DFT results

Task: estimate the r²SCAN result for TlCrHfSe4 [#10].
Answer: volume per atom 27.8 Å^3/atom

Q: What does GGA-PBE give for Cr6SiS [#200]?
A: The magnetization M is 0.00 μ_B/atom.

Task: estimate the GGA-PBE result for double perovskite LiPr2IrO6.
Answer: ΔH_f -2.26 eV/atom

Task: estimate the r²SCAN result for VCo2Zn [#225].
Answer: ρ_calc 8.34 g/cc, formation energy ΔE_cp relative to the most competing phases -59 meV atom⁻¹, cohesive energy E_c 4.05 eV/atom and DOS(E_F) 0.35 per eV per atom

Q: What does GGA-PBE give for Sm2TiN3 [#164]?
A: The ρ_calc is 7.89 g/cc, the formation energy ΔE_cp relative to the most competing phases is 154 meV atom⁻¹ and the DOS(E_F) is 0.28 per eV per atom.

Task: estimate the r2SCAN+U result for CsAgFeF6 [#129].
Answer: largest atom-resolved magnetic moment 4.00 μ_B, saturation magnetisation μ_0M_s 0.00 T and energetic preference for ferromagnetism over the lowest-lying alternative ordering -123 meV per magnetic atom

Q: What does HSE give for ThSeS [Pnma]?
A: The HSE06 bulk modulus is 101 GPa, the shear modulus (HSE06) is 44 GPa and the Young's modulus E from the HSE06 hybrid functional is 115 GPa.

In experiments on InS (Pnnm), the formation enthalpy is -133.9 kJ/mol, or -0.6939 eV/atom (298 K).
Q: What does GGA-PBE give for InS (indium monosulfide) [#12]?
A: The ΔH_f is -0.50 eV/atom.

Task: estimate the PBEsol against the same mixture result for YPtIn [#189] (compare: mixture).
Answer: ΔE vs. competing-phase mixture (PBEsol) -73 meV atom⁻¹

Q: What does HSE give for KPtO(BO3) [#11]?
A: The calculated min. direct gap is 1.96 eV.

Q: What does r²SCAN give for NaAl(CO3)2 [#167]?
A: The shear modulus μ is 44 GPa and the elastic modulus (E) is 112 GPa.

Task: estimate the r²SCAN result for ThOs2Ge2 [P4/nmm].
Answer: shear modulus μ 34 GPa and elastic modulus (E) 96 GPa

Q: What does r²SCAN give for CoFeO2(OH)2 [#2]?
A: The shear modulus μ is 116 GPa and the elastic modulus (E) is 287 GPa.

Task: estimate the r²SCAN result for Ir4Pd2P3 [#139].
Answer: magnetization M 0.00 μ_B/atom

When CsSb (P212121) is measured, the band gap is 0.8 eV.
Task: estimate the HSE result for CsSb (cesium monoantimonide) [#19].
Answer: calculated min. direct gap 1.12 eV

Q: What does HSE06+D3 give for Sr3ICl5 [#160]?
A: The magnetization M is 0.00 μ_B/atom.

Task: estimate the r²SCAN result for Gd3Sc2Sn3 [P63/mcm].
Answer: ΔH_f -0.79 eV/atom

Task: estimate the GGA-PBE result for PbSeS6 [#5].
Answer: ΔH_f -0.05 eV/atom

Task: estimate the r²SCAN result for BaAu2SnSe4 [#23].
Answer: ρ_calc 6.73 g/cc and cohesive energy E_c 3.61 eV/atom

As measured, Mn2O3 (Ia-3) has a cohesive energy of 2267.9 kJ/mol, or 4.701 eV per atom (enthalpy of atomisation at 298 K). As measured, Mn2O3 (bixbyite, Tl2O3 type, Ia-3) has a density of 5.032 g/cm³ (298 K, X-ray density).
Q: What does r²SCAN give for Mn2O3 [C2/c]?
A: The ρ_calc is 5.14 g/cc and the cohesive energy E_c is 5.04 eV/atom.

Task: estimate the r²SCAN result for ZnTa2O6 [P-31m].
Answer: magnetization M 0.00 μ_B/atom

Task: estimate the r²SCAN result for Ra4Sr2Bi2O11 [#5].
Answer: volume per atom 18.3 Å^3/atom

Q: What does r²SCAN give for LaEuAl2O6 [#44]?
A: The bulk modulus B is 201 GPa.

Q: What does GGA-PBE give for Hf3Ni2Sn3 [Amm2]?
A: The ρ_calc is 10.48 g/cc, the formation energy ΔE_cp relative to the most competing phases is 111 meV atom⁻¹, the cohesive energy E_c is 5.23 eV/atom and the DOS(E_F) is 0.32 per eV per atom.

Q: What does r²SCAN give for LiRh2In [Fm-3m]?
A: The volume per atom is 14.8 Å^3/atom.

Q: What does r2SCAN+rVV10 give for elpasolite Cs2LiCeBr6?
A: The ΔH_f is -2.08 eV/atom.

In the lab, Ni(NH3)2I2 (phase not stated) shows a formation enthalpy of -350 kJ/mol (single crystal).
Task: estimate the r2SCAN+rVV10 result for Ni(NH3)2I2 (diamminenickel(II) iodide) [#44].
Answer: ΔH_f -0.38 eV/atom

Q: What does r²SCAN give for GdBeB [#187]?
A: The ΔH_f is -0.19 eV/atom.

Task: estimate the r2SCAN+U+rVV10 result for V3O5F [#7].
Answer: magnetization M 0.44 μ_B/atom

Q: What does GGA-PBE give for TaW3 [#123]?
A: The magnetization M is 0.00 μ_B/atom.

Q: What does r²SCAN give for Cs2Hg3Sn2 [#215]?
A: The ΔH_f is -0.19 eV/atom.

Q: What does HSE give for Zn3Hf4O9F4 [#146]?
A: The volume per atom is 11.8 Å^3/atom.